Crystal  Space group  Case  Theory  Theoretical band-gap energy [eV]
rubidium tin trichloride (RbSnCl₃)  P2₁/m, #11  (100) surface, film 5.5 angstroms in thickness  HSEsol  4.46
Hg₈S₆TeSe  Cm, #8  -  r²SCAN  0.00
Y₂MnAsO₈  I4̄m2, #119  (100) surface, film 3.5 angstroms in thickness  GGA-PBEsol  0.74
YGa₃As₂N₂  Pmm2, #25  -  GGA-PBEsol  0.00
Ga₃InAs₃Sb  Cm, #8  -  GGA-PBEsol  0.00
Cd₃Y₄Ag  P4/mmm, #123  -  r²SCAN  0.00
NbMo₄WCN₅  Pm, #6  -  GGA-PBEsol  0.00
V2OF4  C2/c  -  PBEsol+DMFT  0.00